DFT results

We ran GGA-PBEsol on interstitial F at the Si-terminated CoSi2(111)–Ta-terminated WC-type TaN(0001) coincidence boundary (Γ = 1/0.86 atoms/nm², 7:12 interface supercell, twisted by 10.9°, TaN lattice strained -2.2% and -2.2%) (remark: not checked against measurements; an idealized interface, with no sites tried inside the TaN) and found that its segregation energy for the energetically preferred site, interstitial solute in bulk CoSi2 as reference (negative = stable segregation) is -2.12 eV.
When the Σ11 (332)[1-10] symmetric tilt grain boundary in diamond-cubic Si is calculated with r²SCAN (remark: may depend on the cell's size), the nearest-neighbour Si–Si distance is 2.29 Å.